Calculated properties

Task: estimate the ωB97M-V//ωB97X-D3(BJ) result for the gas-phase dissociation LuMe3⁻ → LuMe2 + CH3⁻ (remark: not checked against measurements).
Answer: energy of dissociation at 0 K 3.51 eV

Task: estimate the RPBE//rev-vdW-DF2 result for an adlayer of CN on Si-terminated tetragonal MoSi2(112) (1.24 nm² cell) (remark: not checked against measurements; the surface itself rearranges; lies above a mixture of thinner and denser layers in rev-vdW-DF2; may be far too high, as forms that rebuild the surface were set aside).
Answer: mean formation energy per adsorbate at 12.9 per nm², referenced to CH4(g), NH3(g) and H2(g) 3.48 eV

Q: What does RPBE on rescaled r²SCAN geometries give for cleavage on the (110) plane of TiSi2 in Fddd (C54-type structure, setting with b < a < c, cleavage between layers 0.72 Å apart, Si termination on both faces) (remark: not checked against measurements; may be of another magnetic state)?
A: The ideal work of separation to form two surfaces relaxed with (1×1) periodicity is 3.36 J m⁻², the rigid W_sep (both faces together, unrelaxed) is 4.31 J m⁻² and the maximum traction under rigid separation (estimated at the r2SCAN peak-traction opening) is 28.1 GPa.

Task: estimate the ωB97M-V//ωB97X-D3(BJ) result for gaseous Ta(NtBu)Cl (name: (tert-butylimido)chlorotantalum) (remark: not checked against measurements; spin-contaminated).
Answer: ionisation energy (vertical) 7.18 eV, ionization energy (adiabatic) 6.97 eV, vertical EA 1.36 eV, EA_ad 1.77 eV and vertical detachment energy of the anion 1.98 eV

Q: What does rev-vdW-DF2//r²SCAN+rVV10 give for MeSO3H adsorbed on amorphous Si2N2O with 1.7 NH2, 3.4 OH and 3.4 NH per nm² (coverage 0.85 per nm², reacted: split into CH3SO3 (unbound) and H (on N), 1 O-H bond opened) (remark: not checked against measurements; one small patch, and a learned potential made the glass; the surface is metastable, as it has a lower form; other products may be lower)?
A: The reactive adsorption energy relative to the gas-phase molecule (negative = exothermic) is -1.40 eV.

Task: estimate the scalar-relativistic r²SCAN result for the isolated neutral Si–Zn diatomic system (best candidate found for the electronic ground state).
Answer: highest occupied orbital eigenvalue εH at 0.2 Å -3.31 eV, highest occupied orbital eigenvalue εH at 0.25 Å -4.45 eV, highest occupied orbital eigenvalue εH at 0.3 Å -4.36 eV, highest occupied orbital eigenvalue εH at 0.35 Å -4.27 eV, highest occupied orbital eigenvalue εH at 0.4 Å -6.86 eV and highest occupied orbital eigenvalue εH at 0.45 Å -6.68 eV

Q: What does r²SCAN + transition-state theory with a kT/h prefactor give for a C dangling bond (backed by three Si) near the interface of Al2O3 on 4H-SiC(0001) (0.9 Å into the 4H-SiC from interface 2, the C face, (000-1), of 4H-SiC against Al2O3, total charge 0, reaction: C• + H2 → C-H + H) (remark: one path at one site in one model; the released atom ends up bonded, not free; the products have a lower arrangement; the same calculation in HSE06 missed its lab check)?
A: The log10 kr (s⁻¹, ZPE-corrected, T = 125 °C) is 10.4 and the log10 kr (s⁻¹, ZPE-corrected, T = 400 °C) is 11.7.

Task: estimate the DFT-r2SCAN result for an O atom (bonded to 1 In, 1 Ga and 1 Zn; 3.75 Å from the defect) at an O vacancy (charge +2; the missing O was bonded to 3 Ga; nearest metals Ga at 2.3 Å, Ga at 2.6 Å, Ga at 2.8 Å, Ga at 2.8 Å and Zn at 2.9 Å) in amorphous 1:3:2 indium-gallium-zinc oxide (remark: such values missed their lab check; a learned potential made the glass).
Answer: oxygen-17 quadrupolar coupling C_Q 5.11 MHz and electric field gradient asymmetry parameter 0.86

Q: What does DFT-r2SCAN give for layered hexagonal (held flat) ZnO (clamped to the wurtzite phase's (0001) plane at -2% biaxial strain) (remark: the same calculation in HSE06 missed its lab check)?
A: The computed E_gap is 1.42 eV.

Task: estimate the PBE0-D3(BJ)/SMD//B3LYP-D4 result for Si–Si bond cleavage by HF in water at the (100)-like SiHF-Si edge site of the H-terminated Si10 cage cluster (3 additional explicit water molecules, 1 M etchant, associative mechanism) (remark: this method missed its lab check; in ωB97M-V/SMD it lies below a neighboring minimum, so is no barrier from that side).
Answer: G_rel of the Si–F bond-forming, H-transfer transition state TS1 (25 °C, zero at separated reactants) 34.4 kJ mol⁻¹ and relative Gibbs energy of the third transition state (hydrogen transfer, 25 °C, separated reactants = 0) 63.0 kJ mol⁻¹

Task: estimate the scalar-relativistic r²SCAN result for the isolated neutral H–N diatomic system (collision: head-on, energy: CM frame, electronic state: lowest found) (remark: not checked against measurements).
Answer: closest-approach distance at 1 eV 0.707 angstrom, closest-approach distance at 3 eV 0.664 angstrom, closest-approach distance at 10 eV 0.573 angstrom, closest-approach distance at 30 eV 0.4487 angstrom, closest-approach distance at 100 eV 0.2929 angstrom and closest-approach distance at 300 eV 0.1625 angstrom

Task: estimate the r²SCAN+rVV10 result for an isolated W adatom on Au(111) (remark: this method missed its lab check on metal adatoms; the adatom is metastable, as it's lower once it enters or rearranges the surface).
Answer: adsorption energy referenced to the isolated gas-phase atom (negative if bound) -3.078 eV

Task: estimate the r²SCAN ΔSCF result for a Zn atom (neighbours O at 1.90, 1.92, 2.02 and 2.15 Å; nearest metal Zn at 2.92 Å; 2.46 Å from the defect) at interstitial H (charge +1; as a hydroxyl; nearest metals Zn at 2.3 Å, Zn at 2.5 Å, Ga at 2.5 Å, In at 2.9 Å and Ga at 3.0 Å) in amorphous 1:1:2 indium-gallium-zinc oxide (remark: not checked against measurements; a learned potential made the glass; without the cell's charged background, about 0.2 eV higher per unit of positive charge).
Answer: XPS chemical shift ΔEb of the Zn 2p level relative to its mean in the defect-free film 0.34 eV

Task: estimate the ωB97M-V//ωB97X-D3(BJ) result for the gas-phase dissociation SiF3(NMe2) → SiF2(NMe2) + F (remark: not checked against measurements).
Answer: bond dissociation energy (BDE) at 0 K 6.99 eV

Task: estimate the PBEsol on r²SCAN geometries result for Be on Al's site at the intrinsic stacking fault on (111) in AlAs in F-43m (net charge -1 e) (remark: not checked against measurements).
Answer: dopant segregation energy at the site closest to the fault plane, taken from the side of the polar fault with the lower dopant energy, negative values meaning segregation is favored 0.049 eV and minimum segregation energy over sites near the planar fault, for the side of the polar fault on which the defect has the lower energy, negative if bound to the fault 0.025 eV

Task: estimate the optB88-vdW//rev-vdW-DF2 result for the reaction Co(Cp)* + H* → Co* + CpH* on Al/Co-terminated CoAl(110) (remark: the same calculation in rev-vdW-DF2 missed its lab check; the saddle is only one stage's, and another may be higher; the barrier may be too low, as DFT didn't follow the whole path; DFT didn't follow the whole path).
Answer: energy barrier measured from the isolated adsorbed reactants 2.00 eV

Q: What does r²SCAN+rVV10 give for a substitutional Nb impurity at the B site (NbB) in h-BN in P63/mmc?
A: The niobium Bader net charge at a total defect charge of +2 is 2.40 e, the niobium Bader net charge at a total defect charge of +1 is 2.10 e, the niobium Bader net charge at a total defect charge of 0 is 1.84 e, the niobium Bader net charge at a total defect charge of -1 is 1.71 e and the niobium Bader net charge at a total defect charge of -2 is 1.59 e.

Task: estimate the rev-vdW-DF2 on r²SCAN+rVV10 geometries result for the reaction P-O + HF → P-F + H-O of one molecule with one P-O bond in Si32P4O74 model of phosphosilicate glass with one phosphorus atom per eight silicon atoms (attack on P in one PO4 unit, breaking a representative 1.56 Å bond to the O that bridges 1 P and 1 Si at 143°) (remark: barely checked against measurements; the glass is a bond-switching model; other bonds change too; probably about 0.2 eV too low, to judge by coupled cluster on molecules; the highest of 3 saddles; the H passes by way of another atom; a higher saddle may lie on the way).
Answer: ETS (vs. free gas + empty glass) 0.87 eV and transition-state energy above the molecule's lowest state beside the bond 1.41 eV

Q: What does r²SCAN on r²SCAN+rVV10 geometries give for one He atom in low-density a-SiO2 (lowest-energy solute site in one amorphous cell, centred 3.11 Å from the nearest atom of the solute-free host, minimum solute–host separation r(He–O) = 3.12 Å) (remark: not checked against measurements; the glass is a bond-switching model)?
A: The solution energy E_sol (gas-phase reference, negative = bound) is -0.01 eV.

Task: estimate the LAK on r²SCAN geometries result for zirconium-doped P6₃mc ZnO with 1.39% substitution on the zinc sublattice (5.9×10²⁰ dopant atoms/cm³) (regularly spaced neutral dopants, constrained to the pristine r2SCAN cell, no SO coupling) (remark: not checked against measurements).
Answer: average energy of the resonant Zr d level in the conduction band (VBM = 0) 4.09 eV, lower edge of the Zr d level in the conduction band relative to the VBM 3.96 eV, upper limit of the conduction-band Zr d level above the valence band maximum (VBM) 4.17 eV, proportion of states occupied in the conduction-band Zr d level 0.0 % and degree of localisation on Zr of the Zr d level in the conduction band 62 %

Q: What does PBEsol on r²SCAN+rVV10 geometries give for a freestanding (111)-oriented monoclinic HfO2 (P21/c) thin film with a thickness of 5 cation layers (after adsorption of 1 HCl per 49 Å² on each of the two surfaces) (remark: not checked against measurements; sensitive to the arrangement of H)?
A: The unsigned vacuum potential jump ΔV_vac between opposite faces is 0.00 eV.

Task: estimate the transition-state theory with Eckart tunneling on ωB97M-V//ωB97X-D3(BJ) result for the abstraction ZrCl4(g) + SiH3(g) → ZrCl3(g) + SiH3Cl(g) (remark: not checked against measurements).
Answer: high-pressure-limit log₁₀(reaction efficiency per collision) at 100 °C -5.4, high-pressure-limit log₁₀(reaction efficiency per collision) at 200 °C -4.9, high-pressure-limit log₁₀(reaction efficiency per collision) at 300 °C -4.6 and high-pressure-limit log₁₀(reaction efficiency per collision) at 400 °C -4.4

Q: What does scalar-relativistic MP2 give for an isolated pair of neutral Sc and W atoms (lowest electronic state found, relative to the separate atoms) (remark: not checked against measurements)?
A: The potential energy of interaction with the atoms 0.4 Å apart is 4008.1 eV, the potential energy of interaction with the atoms 0.45 Å apart is 2796.3 eV, the potential energy of interaction with the atoms 0.5 Å apart is 2000.7 eV, the potential energy of interaction with the atoms 0.6 Å apart is 1094.9 eV, the potential energy of interaction with the atoms 0.7 Å apart is 628.5 eV and the potential energy of interaction with the atoms 0.8 Å apart is 364.5 eV.

Task: estimate the HSE06-D3(BJ) on r²SCAN+rVV10 geometries result for an antiparallel bilayer of HfS2 on GaS midway between AbbA BaC and AbbA CbA stacking (site order bottom to top, uppercase = anion, coherently strained layers) (remark: not checked against measurements; sensitive to the layer spacing, which this method didn't relax).
Answer: energy with respect to the AbbA BaC stacking configuration 9.96 meV per unit cell